Simulation summary

compound & space group & case & method & remark & result \\
\hline
dititanium nitride & P4₂/mnm, No. 136 & interstitial bromine (Brᵢ) diffusion & RPBE on rescaled r2SCAN geometries & not checked against measurements; the small cell strains the saddle, raising its energy & classical migration barrier in the [001] direction (no zero-point correction) 0.09 eV; ZPE-corrected migration barrier in the [001] direction (ZPE from r2SCAN) 0.08 eV \\
clean Co(0001) surface & - & surface Co atom (bonded to H and 9 Co, and to Si of the adsorbate; 0.1 Å above the adsorbate-free surface's top heavy atom; one of 3 alike) beside reacted SiH3Cl (split into ClH2Si (on Co) and H (on Co)), coverage = 1.19/nm2 & r2SCAN+rVV10 & other products may be lower & Co-H bond distance 1.62 angstrom; shortest Co-Co bond distance 2.42 angstrom; maximum Co–Co bond length 2.60 angstrom; distance from surface Co to the bonded Si atom of the adsorbate 2.22 angstrom \\
hafnium diboride & P6/mmm, No. 191 & Ca_Hf defect, chemical potentials bounded by the elemental phases or spontaneous vacancy formation, competing compounds not considered & r2SCAN meta-GGA & not checked against measurements; may not be converged with the cell's size & heat of solution of bulk calcium at the Hf-rich limit 2.50 eV; heat of solution of bulk calcium at the B-rich limit -0.71 eV \\
wurtzite ZnO with La on 4.17% of the cation sites and compensating vacancies on 2.08% of the cation sites & - & stress-free, one quasi-random Zn45La2O48 cell, lowest unconstrained path found for polarization reversal in 48 formula units & HSE06 on r2SCAN+rVV10 geometries & - & computed bandgap (at the transition state) 2.76 eV \\